First-principles data

RuP<sub>8</sub> [C2/m]; r2SCAN; ΔH<sub>f</sub> -0.22 eV per atom
NaGeNSe [Pca2<sub>1</sub>]; r²SCAN+rVV10; ΔH<sub>f</sub> -0.65 eV per atom
Zr6RuTe2 [P-62m], wavelength: 633, thickness: 10; r²SCAN, for the best-conducting or the mean polarisation (remark: above a zero of ε1 at 3.06 eV that is too damped to count); energy of the lowest-lying plasmon mode for the most conducting or the mean polarization 17.97 eV
La<sub>2</sub>H<sub>5</sub> [P4/mmm]; r2SCAN; average volume per atom 12.7 Å^3/atom
CaCdZnP2 (calcium cadmium zinc phosphide) [P21/m]; r2SCAN; electron DOS mass 0.47 m0; electron effective mass in the lightest direction 0.14 m0; largest principal value of the conduction-band effective mass tensor 1.70 m0; CB to CB+1 separation ΔE at the CBM k-point 0.59 eV; valence-band DOS effective mass 0.53 m0; smallest principal effective mass of holes 0.28 m0
PbBeGeO<sub>4</sub> [Cm]; r2SCAN (remark: without LO-TO splitting); maximum zone-center phonon frequency (no LO-TO splitting) 853 cm-1
ThCo<sub>2</sub>B<sub>2</sub>C [I4/mmm]; r2SCAN; minimum over directions of the r2SCAN phonon-limited resistivity ρ at 300 K 23.19 micro-ohm cm; resistivity ratio of the least conductive to the most conductive direction at the r2SCAN level 1.07; Ziman resistivity ρ<sub>e</sub>-ph at T = 77 K (r²SCAN) 3.32 micro-ohm cm; temperature coefficient of resistivity (TCR) due to electron-phonon scattering at 300 K, calculated with r2SCAN 0.409 % per K; r2SCAN Drude scattering time τ at 300 K 18.2 fs; r2SCAN plasma frequency 3.32 eV
K<sub>4</sub>O(O<sub>2</sub>) [C2/m]; HSE06; calculated direct gap E<sub>g</sub>^dir 3.78 eV